1. neutral Tc atom interacting with a neutral Cs atom in vacuum, state: lowest found, energy reference: free atoms: scalar-relativistic PBE0 (remark: not checked against measurements) interatomic potential at 0.8 Å 657.7 eV, interatomic potential at 0.9 Å 418.7 eV, interatomic potential at 1 Å 273.1 eV, interatomic potential at 1.1 Å 178.3 eV, interatomic potential at 1.2 Å 118.0 eV, interatomic potential at 1.3 Å 77.77 eV
2. isolated neutral Sb–Sb atom pair, state: lowest found, energy reference: free atoms: scalar-relativistic PBE0 (remark: not checked against measurements) interatomic potential at 0.35 Å 9510.8 eV, interatomic potential at 0.4 Å 6648.5 eV, interatomic potential at 0.45 Å 4831.6 eV, interatomic potential at 0.5 Å 3585.5 eV, interatomic potential at 0.6 Å 2032.8 eV, interatomic potential at 0.7 Å 1191.2 eV
3. neutral W atom interacting with a neutral Hg atom in vacuum, state: lowest found, energy reference: free atoms: scalar-relativistic LDA (remark: not checked against measurements) interatomic potential at 0.45 Å 7770.3 eV, interatomic potential at 0.5 Å 5430.3 eV, interatomic potential at 0.6 Å 2774.5 eV, interatomic potential at 0.7 Å 1533.3 eV, interatomic potential at 0.8 Å 885.2 eV, interatomic potential at 0.9 Å 528.2 eV
4. neutral Cu atom interacting with a neutral Zr atom in vacuum, state: lowest found, energy reference: free atoms: scalar-relativistic r2SCAN (remark: not checked against measurements) interatomic potential at 0.6 Å 1020.3 eV, interatomic potential at 0.7 Å 551.8 eV, interatomic potential at 0.8 Å 312.5 eV